First-principles data

[r2SCAN+rVV10] surface-fluorinated bixbyite In2O3(111) (F coverage: 3.4 atoms/nm²), reaction In(dmae)* + 2 F* → In vacancy + InF2(dmae)(g) (dmae = 2-dimethylaminoethoxide) at a top In atom (originally bonded to 3 O and 3 F), 1.78 nm² cell (remark: not checked against measurements): ΔE_des of the etch product = 6.46 eV
[HSE06-D3(BJ)//r2SCAN+rVV10] (10-14)-oriented MgCl2 surface, reaction Mg(PF3)2* + 2 Cl* → Mg vacancy + MgCl2(PF3)2(g) at a top Mg atom (originally bonded to 5 Cl), 1.56 nm² cell (remark: not checked against measurements; a state may be metastable): ΔE_des of the etch product = 2.66 eV
[rev-vdW-DF2//r2SCAN+rVV10] HfF4(-111), reaction Hf(OCH3)4* → Hf vacancy + Hf(OCH3)4(g) at a top Hf atom (originally bonded to 6 F), 1.78 nm² cell (remark: not checked against measurements; a state may be metastable): ΔE_des of the etch product = 3.17 eV
[ωB97M-V//r2SCAN+rVV10] (101)-oriented ZnF2 surface, reaction Zn(acac)2* → Zn vacancy + Zn(acac)2(g) at a top Zn atom (originally bonded to 5 F), 1.32 nm² cell (remark: not checked against measurements; a state may be metastable): ΔE_des of the etch product = 3.25 eV
[ωB97M-V//r2SCAN+rVV10] clean Cr2O3(01-12), reaction Cr(CH3COO)3* + 3 H* (on O) → Cr vacancy holding 3 H + Cr(CH3COO)3(g) at a top Cr atom (originally bonded to 5 O), 1.32 nm² cell (remark: not checked against measurements; a state may be metastable; the last uptake includes an O atom's return to its site): ΔE_des of the etch product = 6.45 eV
[HSE06-D3(BJ)//r2SCAN+rVV10] β-ZrF4(100), reaction Zr(N2H4)* + 4 F* → Zr vacancy + ZrF4(N2H4)(g) at a top Zr atom (originally bonded to 6 F), 1.54 nm² cell (remark: not checked against measurements; a state may be metastable): ΔE_des of the etch product = 3.84 eV
[rev-vdW-DF2//r2SCAN+rVV10] YF3(010) with an extra YF3 formula unit, reaction Y(hfac)* + 2 F* → YF2(hfac)(g) at the added Y atom (originally bonded to 6 F), 1.66 nm² cell (remark: not checked against measurements): ΔE_des of the etch product = 2.67 eV
[ωB97M-V//r2SCAN+rVV10] (111)-oriented CaF2 surface, reaction Ca(OCH3)* + F* → Ca vacancy + CaF(OCH3)(g) at a top Ca atom (originally bonded to 7 F), 1.52 nm² cell (remark: not checked against measurements): ΔE_des of the etch product = 6.51 eV
[HSE06-D3(BJ)//r2SCAN+rVV10] bare (010) face of beta-phase Ga2O3, reaction GaCl3(PEt3)* + 3 H* (on O) → Ga vacancy holding 3 H + GaCl3(PEt3)(g) at a top Ga atom (originally bonded to 3 O), 1.37 nm² cell (remark: not checked against measurements; a state may be metastable; the surface is metastable, as it has a lower form): ΔE_des of the etch product = 3.26 eV
[ωB97M-V//r2SCAN+rVV10] F-covered monoclinic HfO2(-111), 18.3 F atoms/nm², reaction Hf(OCH3)3* + F* → Hf vacancy + HfF(OCH3)3(g) at a top Hf atom (originally bonded to 6 F; already out on the surface, 6.3 Å from its lattice site), in a rebuilt form of the surface, 1.31 nm² cell (remark: not checked against measurements; includes a rearrangement of the surface; the surface has many rebuilt forms, and lower ones may exist; the surface is metastable, as it has a lower form): ΔE_des of the etch product = 3.47 eV
[ωB97M-V//r2SCAN+rVV10] delta-ZnCl2 (100), reaction Zn(PEt3)2* + 2 Cl* → Zn vacancy + ZnCl2(PEt3)2(g) at a top Zn atom (originally bonded to 4 Cl), 1.82 nm² cell (remark: not checked against measurements): ΔE_des of the etch product = 2.44 eV
[HSE06-D3(BJ)//r2SCAN+rVV10] clean CaO(100), reaction Ca(OCH3)2* + 2 H* (on O) → Ca vacancy holding 2 H + Ca(OCH3)2(g) at a top Ca atom (originally bonded to 5 O), 1.37 nm² cell (remark: not checked against measurements): ΔE_des of the etch product = 4.63 eV
[ωB97M-V//r2SCAN+rVV10] (001)-oriented SnF4 surface, reaction Sn(NH2)4* → Sn vacancy + Sn(NH2)4(g) at a top Sn atom (originally bonded to 6 F), 1.65 nm² cell (remark: not checked against measurements; a state may be metastable): ΔE_des of the etch product = 6.06 eV
[HSE06-D3(BJ)//r2SCAN+rVV10] fluorinated α-Al2O3 (0001) surface with an F coverage of 10.2 nm⁻², reaction Al(CH3COO)2* + F* → Al vacancy + AlF(CH3COO)2(g) at a top Al atom (originally bonded to 3 F and 3 O), in a rebuilt form of the surface, 1.37 nm² cell (remark: not checked against measurements; the surface has many rebuilt forms, and lower ones may exist): ΔE_des of the etch product = 6.17 eV
[r2SCAN+rVV10] Mo(110) slab with an adatom, reaction Mo(CO)2* → Mo(CO)2(g) at the added Mo atom (originally bonded to 4 Mo), 1.75 nm² cell (remark: not checked against measurements; a state may be metastable): ΔE_des of the etch product = 7.38 eV
[r2SCAN+rVV10] ScF3(100) (5-fold-coordinated site), reaction Sc(acnac)* + 2 F* → Sc vacancy + ScF2(acnac)(g) (acnac = 4-iminopent-2-en-2-olate) at a top Sc atom (originally bonded to 5 F), 1.62 nm² cell (remark: not checked against measurements; includes a rearrangement of the surface; the vacancy's form may be peculiar to r2SCAN+rVV10): ΔE_des of the etch product = 5.29 eV
[RPBE//r2SCAN+rVV10] HfO2(-111) (monoclinic, chlorinated surface, 9.2 Cl/nm²), reaction Hf(NH2)2* + 2 Cl* → Hf vacancy + HfCl2(NH2)2(g) at a top Hf atom (originally bonded to 4 O and 3 Cl), 1.31 nm² cell (remark: not checked against measurements; includes the strain of a crowded layer; may include a rearrangement of the surface): ΔE_des of the etch product = 0.98 eV
[rev-vdW-DF2//r2SCAN+rVV10] Y2O3 (bixbyite), (111) surface, no adsorbates, reaction YCl3(py)* + 3 H* (on O) → Y vacancy holding 3 H + YCl3(py)(g) (py = pyridine) at a top Y atom (originally bonded to 5 O), 1.94 nm² cell (remark: not checked against measurements; a state may be metastable): ΔE_des of the etch product = 5.91 eV
[r2SCAN+rVV10] (0001)-oriented LaF3 surface, reaction La(acnac)2* + F* → La vacancy + LaF(acnac)2(g) (acnac = 4-iminopent-2-en-2-olate) at a top La atom (originally bonded to 9 F), 1.33 nm² cell (remark: not checked against measurements; a state may be metastable): ΔE_des of the etch product = 5.73 eV
[HSE06-D3(BJ)//r2SCAN+rVV10] (100)-oriented AgCl surface, reaction Ag(HCOO)* → Ag vacancy + Ag(HCOO)(g) at a top Ag atom (originally bonded to 4 Cl), 1.81 nm² cell (remark: not checked against measurements; the whole slab distorted, so it may not be the real surface): ΔE_des of the etch product = 2.57 eV
[r2SCAN+rVV10] (01-12)-oriented InF3 surface, reaction In(OH)* + 2 F* → In vacancy + InF2(OH)(g) at a top In atom (originally bonded to 6 F), 1.17 nm² cell (remark: not checked against measurements): ΔE_des of the etch product = 5.22 eV
[HSE06-D3(BJ)//r2SCAN+rVV10] sixfold-coordinated site on GaF3(01-12), reaction Ga(OCH3)2* + F* → Ga vacancy + GaF(OCH3)2(g) at a top Ga atom (originally bonded to 6 F), 2.01 nm² cell (remark: not checked against measurements; a state may be metastable): ΔE_des of the etch product = 4.83 eV
[rev-vdW-DF2//r2SCAN+rVV10] (10-14)-oriented MnCl2 surface, reaction Mn(PEt3)2* + 2 Cl* → Mn vacancy + MnCl2(PEt3)2(g) at a top Mn atom (originally bonded to 5 Cl), 1.58 nm² cell (remark: not checked against measurements; a state may be metastable): ΔE_des of the etch product = 1.82 eV
[rev-vdW-DF2//r2SCAN+rVV10] (10-10)-oriented LaCl3 surface, reaction La(C2H5)3* → La vacancy + La(C2H5)3(g) at a top La atom (originally bonded to 8 Cl), 1.96 nm² cell (remark: not checked against measurements): ΔE_des of the etch product = 3.60 eV
[ωB97M-V//r2SCAN+rVV10] CuCl(110), reaction Cu(SMe2)2* + Cl* → Cu vacancy + CuCl(SMe2)2(g) at a top Cu atom (originally bonded to 3 Cl), 1.60 nm² cell (remark: not checked against measurements; the whole slab distorted, so it may not be the real surface): ΔE_des of the etch product = 2.18 eV
[HSE06-D3(BJ)//r2SCAN+rVV10] (001)-oriented CuCl2 surface, reaction Cu(dmpe)* + 2 Cl* → Cu vacancy + CuCl2(dmpe)(g) (dmpe = 1,2-bis(dimethylphosphino)ethane) at a top Cu atom (originally bonded to 4 Cl), 1.67 nm² cell (remark: not checked against measurements; a lower magnetic state may exist; a state may be metastable; its electronic state is in doubt): ΔE_des of the etch product = 3.02 eV
[rev-vdW-DF2//r2SCAN+rVV10] α-AlF3(01-12) at the hexacoordinated surface site, reaction Al(acac)2* + F* → Al vacancy + AlF(acac)2(g) at a top Al atom (originally bonded to 6 F), 1.92 nm² cell (remark: not checked against measurements; a state may be metastable): ΔE_des of the etch product = 4.89 eV
[rev-vdW-DF2//r2SCAN+rVV10] (111)-oriented BaF2 surface, reaction Ba(Me2amd)2* → Ba vacancy + Ba(Me2amd)2(g) (Me2amd = N,N'-dimethylacetamidinate) at a top Ba atom (originally bonded to 7 F), 1.48 nm² cell (remark: not checked against measurements): ΔE_des of the etch product = 4.36 eV
[ωB97M-V//r2SCAN+rVV10] (111)-oriented SrF2 surface, reaction Sr(CH3COO)2* → Sr vacancy + Sr(CH3COO)2(g) at a top Sr atom (originally bonded to 7 F), 1.29 nm² cell (remark: not checked against measurements): ΔE_des of the etch product = 5.85 eV
[rev-vdW-DF2//r2SCAN+rVV10] (-111)-oriented HfF4 surface, reaction Hf(acac)* + 3 F* → Hf vacancy + HfF3(acac)(g) at a top Hf atom (originally bonded to 6 F), 1.78 nm² cell (remark: not checked against measurements): ΔE_des of the etch product = 2.85 eV
[HSE06-D3(BJ)//r2SCAN+rVV10] CoCl2(10-14) with an extra CoCl2 formula unit, reaction CoH2* → CoH2(g) at the added Co atom (originally bonded to 4 Cl), 1.49 nm² cell (remark: not checked against measurements; a state may be metastable; another spin state is close in energy): ΔE_des of the etch product = 0.60 eV
[HSE06-D3(BJ)//r2SCAN+rVV10] clean CoO(100), reaction Co(acnac)2* + 2 H* (on O) → Co vacancy holding 2 H + Co(acnac)2(g) (acnac = 4-iminopent-2-en-2-olate) at a top Co atom (originally bonded to 5 O), 1.42 nm² cell (remark: not checked against measurements; a structure isn't fully relaxed; another spin state is close in energy; its electronic state is in doubt): ΔE_des of the etch product = 2.85 eV